DFT results

α-cristobalite SiO2(101) slab with a surface Cl density of 4.9 atoms/nm², surface Cl atom (bonded to Al of the adsorbate; 1.4 Å above the adsorbate-free surface's top heavy atom) beside reacted AlMe3 (split into C2H6AlCl (with Cl from the slab, with no bond to the surface) and CH3 (on Si)), coverage 0.61 per nm² / HSE06 ΔSCF on r2SCAN+rVV10 geometries (remark: its lab check passed, but had no case like this; other products may be lower) / BE(Cl 2p3/2) relative to E_vac of the surface prior to adsorption (single-line experimental calibration) 204.36 eV
F-covered AlN(0001) (3 F per 4 topmost Al), Cl atom (bonded to Al, and to Al of the surface; Cl-Al 2.39 Å, Cl-surface Al 2.24 Å) of intact adsorbed AlCl3, coverage 1.00 per nm² / PBEsol ΔSCF on r2SCAN+rVV10 geometries (remark: its lab check passed, but had no case like this; the slab has an unscreened polarization field; partly dissociated, with a bond stretched by over 18%; the slab's own field lowers the top's lines by roughly 0.55 eV against the substrate's; at best metastable, as a reacted form is lower; a bond of the surface opens) / BE(Cl 2p3/2) relative to E_vac of the surface prior to adsorption (single-line experimental calibration) 205.67 eV
bare monoclinic-phase ZrO2 (-111) substrate, Cl atom (in Cl5W; bonded to W; Cl-W 2.31 Å) of reacted WCl6 (split into Cl5W (on O and Zr) and Cl (on Zr)), coverage 0.75 per nm² / r2SCAN ΔSCF on r2SCAN+rVV10 geometries (remark: its lab check passed, but had no case like this; other products may be lower; less sure, as electrons probably drifted into a level that the hole pulls down) / BE(Cl 2p3/2) relative to E_vac of the surface prior to adsorption (single-line experimental calibration) 204.22 eV
hydroxylated anatase TiO2(001), with 4.7 terminal OH per nm², Cl atom (bonded to Ti, and to Ti of the surface; accepting an H bond from O; one of 2 alike) of intact adsorbed TiCl4, coverage 0.78 per nm² / r2SCAN ΔSCF on r2SCAN+rVV10 geometries (remark: its lab check passed, but had no case like this; the real surface's full reconstruction is left out; a bond of the surface opens) / BE(Cl 2p3/2) relative to E_vac of the surface prior to adsorption (single-line experimental calibration) 204.64 eV
bare zinc-blende ZnS(110), Cl atom (bonded to Hf; one of 2 alike) of intact adsorbed HfCl4, coverage 0.82 per nm² / r2SCAN ΔSCF on r2SCAN+rVV10 geometries (remark: its lab check passed, but had no case like this) / BE(Cl 2p3/2) relative to E_vac of the surface prior to adsorption (single-line experimental calibration) 204.19 eV
pristine bixbyite-type In2O3(111), Cl atom (in Cl3Hf; bonded to Hf) of reacted HfCl4 (split into Cl3Hf (on In and O) and Cl (on In)), coverage 0.56 per nm² / HSE06 ΔSCF on r2SCAN+rVV10 geometries (remark: its lab check passed, but had no case like this; other products may be lower) / BE(Cl 2p3/2) relative to E_vac of the surface prior to adsorption (single-line experimental calibration) 203.63 eV
bare hexagonal La2O3(0001), Cl atom (bonded to Si, and to La of the surface) of intact adsorbed SiMe3Cl, coverage 0.83 per nm² / HSE06 ΔSCF on r2SCAN+rVV10 geometries (remark: its lab check passed, but had no case like this; at best metastable, as a reacted form is lower; a little less sure, as it converged slowly) / BE(Cl 2p3/2) relative to E_vac of the surface prior to adsorption (single-line experimental calibration) 204.79 eV
uncovered (110) face of tantalum, Cl atom (bonded to 3 Ta of the surface; one of 5 alike) of reacted Si2Cl6 (split into ClSi (on Ta), 5 × Cl (on Ta) and Si (on Ta)), coverage 0.81 per nm² / RPBE ΔSCF on r2SCAN+rVV10 geometries (remark: its lab check passed, but had no case like this; other products may be lower) / E_B(Cl 2p3/2) (E_F = 0, calibrated to one experimental line) 199.54 eV